Computed values

SnCd3SeTe3 (Amm2), +1.5% shear strain between [100] and [010] | DFT (PBEsol) | mean density of states in a window of roughly ±0.2 eV centred on EF 0.129 states/eV per atom | energy relative to the unstrained structure 0.255 meV atom⁻¹ | shear component of the stress tensor 0.150 GPa
CdHgZn2S4 (I-42m), -1% uniaxial strain along [001] | HSE06 hybrid DFT | strain averaged over the two transverse directions 0.422 %